DFT results

Compound  Space group  System  Method  Remark  Result
YCu4Zn2 intermetallic  I4/mmm  -  HSE06  -  density of states within about 0.4 eV of the Fermi level 0.365 states/eV per atom
ordered Zr0.5Ti0.5Al  P4/mmm  -  rMS-RPBEl  -  density of states within about 0.4 eV of the Fermi level 0.778 states/eV per atom
iron monosulfide  P6_3/mmc  -  PBEsol  -  density of states within about 0.4 eV of the Fermi level 1.048 states/eV per atom; highest zone-centre vibration of the computed cell 405.2 cm⁻¹
Ca4La3YZn4 intermetallic  Cm  -  optB88-vdW  -  density of states within about 0.4 eV of the Fermi level 0.969 states/eV per atom
PdTe2Se3  Pm  -  LDA  -  density of states within about 0.4 eV of the Fermi level 0.390 states/eV per atom
Sc6TaO12  R-3  -  PBEsol  doubtful: the average over energy may be far from the value at the Fermi level itself, and can even change the other way  density of states within about 0.4 eV of the Fermi level 0.582 states/eV per atom
Pt2Au  Fmmm  -  PBEsol  -  density of states within about 0.4 eV of the Fermi level 1.117 states/eV per atom; highest zone-centre vibration of the computed cell 183.8 cm⁻¹
Cd2CuZnO4  P-42m  -  WC  doubtful: the run may have ended in a false, metastable or unconverged electronic or spin state  density of states within about 0.4 eV of the Fermi level 0.451 states/eV per atom; largest spin moment on one atom 0.000 μB
TaNb2Au6In3 intermetallic  Cmmm  -  LDA  -  density of states within about 0.4 eV of the Fermi level 0.472 states/eV per atom
TaVC2 (tantalum vanadium carbide)  P4/mmm  -  PBEsol  -  density of states within about 0.4 eV of the Fermi level 0.493 states/eV per atom; highest zone-centre vibration of the computed cell 701.9 cm⁻¹; energy of mixing from TaC and VC in the Fm-3m structure 56.99 meV/atom
AlB2P3  P3m1  pressurized to 10 GPa  mTASK  -  density of states within about 0.4 eV of the Fermi level 0.104 states/eV per atom
Sc3Co6In2Ga intermetallic  C2/m  -  LDA (VWN)  -  density of states within about 0.4 eV of the Fermi level 0.512 states/eV per atom
PdNb2S4Te2  C2/m  -  MGGAC  -  density of states within about 0.4 eV of the Fermi level 0.203 states/eV per atom
iron monosilicide  Pm-3m  -  PBEsol  -  density of states within about 0.4 eV of the Fermi level 0.486 states/eV per atom
Ti2VAlC2 (titanium vanadium aluminum carbide)  P3m1  -  rMS-RPBEl  -  density of states within about 0.4 eV of the Fermi level 0.358 states/eV per atom
nickel disilicide  Cmce  -  r2SCAN+SOC  -  density of states within about 0.4 eV of the Fermi level 0.278 states/eV per atom